Calculations on orthorhombic Cr₃Fe₉O₁₆ [Pmm2, orthorhombic] with r2SCAN meta-GGA yield a net magnetic moment μ of 0.03 μB per atom.
Calculations on CuAu-ordered GaAs₀.₅Sb₀.₅ [P4̄m2, tetragonal] (in the Al₂AsSb lattice) with DFT-LDA yield a bulk modulus B of 60 GPa.
Calculations on monoclinic ordered Ta₀.₅Nb₀.₅P [Pm, monoclinic] with PET-OMAD-S (machine-learned potential) yield a mean atomic volume of 17.5 Å³ per atom.
Calculations on trigonal Hf₃S₄Se₂ [P3̄m1, trigonal] (P3̄m1 ordering, 17% unlike pairs) with B3LYP yield a calculated lowest direct bandgap of 2.092 eV.
With rev-vdW-DF2, we obtain for hexagonal TaWSe₄ [P6̄m2, hexagonal] a mean atomic volume of 21.3 Å³ per atom.
Calculations on Si7C [P-43m] (+1.8% shear strain between [110] and [001]) with GGA-PBEsol yield an average nearest-neighbour interatomic distance of 2.118 Å, a shortest C nearest-neighbour distance of 1.993 Å and a maximum distance from C to its first-shell neighbors of 2.009 Å.
Calculations on orthorhombic Ru₅Rh [Pmm2, orthorhombic] (+2% isotropic strain within the (001) plane) with PET-OMat-S (machine-learned potential) yield a mean atomic volume of 14.2 Å³ per atom.
With PET-OMAD-S (machine-learned potential), we obtain for monoclinic Hg₆S₃Se₂Te [Cm, monoclinic] a lowest zone-center optical phonon frequency (negative if imaginary) of 12.33 cm^-1.